First-principles data

formula  space group  method  ΔHf [eV atom⁻¹]
Au5Sn2Sb2  C2/m, no. 12  r2SCAN+rVV10  0.04
Ba3Sr3Ag4  Amm2, no. 38  r²SCAN  -0.22
RuAu2Zn5  I4/mmm  r²SCAN  -0.17
PdAgAuAl  P4mm, no. 99  r²SCAN  -0.44
Y3Zn4Sn2  C2/m, no. 12  r²SCAN  -0.59
Tl2TaCl4F2  C2/m, no. 12  r2SCAN+rVV10  -1.94
Sc2Co2Sn  C2/c  r²SCAN  -0.36
Zn2NiAsO6  C2/c  r2SCAN+U  -1.46
BaPt2Ge2  C2/c, no. 15  r²SCAN  -0.85
RbCdSbS3  P21/m, no. 11  r2SCAN+rVV10  -0.78
SrCo3P2  C2/m, no. 12  r²SCAN  -0.58
SrAgSb2  P4/nmm, no. 129  r2SCAN+rVV10  -0.58
HfNb3Mn8  Cm  r²SCAN  -0.09
MnP2O7  P21/c, no. 14  r2SCAN+U  -2.23
Y2Fe2Si2B  C2/m  r²SCAN  -0.57
Cs2SrThSe4  P2/m, no. 10  r2SCAN+rVV10  -1.97